DFT results

Crystal  Space group  Case  Theory  Electronic DOS in a window of about ±0.4 eV centered on the Fermi energy [states/eV per atom]
Na$_4$Mn$_4$PAs$_3$  Pmm2  no spin  r²SCAN  0.796